NaPtF5 (#15) by r2SCAN → minimum Pt–F interatomic distance 1.93 Å, minimum Na–F interatomic distance 2.21 Å
TlAsP2Se6 (#4) by r2SCAN+rVV10 → minimum P–Se interatomic distance 2.12 Å, minimum As–Se interatomic distance 2.47 Å, minimum Tl–Se interatomic distance 3.27 Å
Cs2USe3 (#63) by r2SCAN+rVV10 → minimum U–Se interatomic distance 2.64 Å, minimum Cs–Se interatomic distance 3.59 Å
SrYBO4 (#11) by r2SCAN → minimum B–O interatomic distance 1.48 Å, minimum Y–O interatomic distance 2.25 Å, minimum Sr–O interatomic distance 2.57 Å
Y3PtGa3 (C2/m) by r2SCAN → minimum Pt–Ga interatomic distance 2.53 Å, shortest Ga–Ga distance 2.58 Å, minimum Y–Ga interatomic distance 3.02 Å, minimum Y–Pt interatomic distance 3.05 Å
K2AgIn3Se6 (#15) by r2SCAN+rVV10 → minimum In–Se interatomic distance 2.57 Å, minimum Ag–Se interatomic distance 2.64 Å, minimum K–Se interatomic distance 3.29 Å
NaSrInAs2 (#12) by r2SCAN+rVV10 → minimum In–As interatomic distance 2.69 Å, minimum Na–As interatomic distance 2.87 Å, minimum Sr–As interatomic distance 3.12 Å
MgSb3 (Pmm2) by r2SCAN+rVV10 → shortest Sb–Sb distance 2.83 Å, minimum Mg–Sb interatomic distance 2.98 Å
La3Pd4Sn6 (#62) by r2SCAN → minimum Pd–Sn interatomic distance 2.62 Å, minimum La–Sn interatomic distance 3.31 Å, minimum La–Pd interatomic distance 3.36 Å
FrIn(SO4)2 (#12) by r2SCAN → minimum S–O interatomic distance 1.45 Å, minimum In–O interatomic distance 2.13 Å, minimum Fr–O interatomic distance 3.25 Å
LaNiCN (#129) by r2SCAN → minimum C–N interatomic distance 1.39 Å, minimum Ni–C interatomic distance 2.16 Å, minimum La–N interatomic distance 2.58 Å
Y6Ir5Cu (Immm) by r2SCAN → minimum Y–Ir interatomic distance 2.95 Å, minimum Y–Cu interatomic distance 2.97 Å